Calculated properties

Task: estimate the G0W0@ωB97X-D3(BJ)//ωB97X-D3(BJ) result for gaseous GaMe2I (name: iododimethylgallium) (remark: not checked against measurements).
Answer: binding energy of occupied level 8, counted from the highest, with levels of like energy grouped 22.3 eV and binding energy of occupied level 9, counted from the highest, with levels of like energy grouped 26.4 eV

Task: estimate the G0W0@ωB97X-D3(BJ)//ωB97X-D3(BJ) result for gaseous CHFCl2 (name: dichlorofluoromethane) (remark: not checked against measurements).
Answer: binding energy of occupied level 8, counted from the highest, with levels of like energy grouped 22.4 eV, binding energy of occupied level 9, counted from the highest, with levels of like energy grouped 25.9 eV, binding energy of occupied level 10, counted from the highest, with levels of like energy grouped 28.4 eV and binding energy of occupied level 11, counted from the highest, with levels of like energy grouped 39.2 eV

Q: What does G0W0@ωB97X-D3(BJ)//ωB97X-D3(BJ) give for gaseous Li(Me-amd) (name: (N,N'-dimethylacetamidinato)lithium) (remark: not checked against measurements)?
A: The binding energy of occupied level 8, counted from the highest, with levels of like energy grouped is 14.0 eV, the binding energy of occupied level 9, counted from the highest, with levels of like energy grouped is 14.9 eV, the binding energy of occupied level 10, counted from the highest, with levels of like energy grouped is 15.2 eV, the binding energy of occupied level 11, counted from the highest, with levels of like energy grouped is 15.6 eV, the binding energy of occupied level 12, counted from the highest, with levels of like energy grouped is 16.4 eV and the binding energy of occupied level 13, counted from the highest, with levels of like energy grouped is 20.5 eV.

Q: What does G0W0@ωB97X-D3(BJ)//ωB97X-D3(BJ) give for gaseous SiMeCl3 (name: trichloro(methyl)silane) (remark: not checked against measurements)?
A: The binding energy of occupied level 8, counted from the highest, with levels of like energy grouped is 23.4 eV, the binding energy of occupied level 9, counted from the highest, with levels of like energy grouped is 25.4 eV and the binding energy of occupied level 10, counted from the highest, with levels of like energy grouped is 26.4 eV.

Task: estimate the G0W0@ωB97X-D3(BJ)//ωB97X-D3(BJ) result for gaseous PH2(SMe) (name: (methanethiolato)phosphine) (remark: not checked against measurements).
Answer: binding energy of occupied level 8, counted from the highest, with levels of like energy grouped 21.8 eV and binding energy of occupied level 9, counted from the highest, with levels of like energy grouped 24.7 eV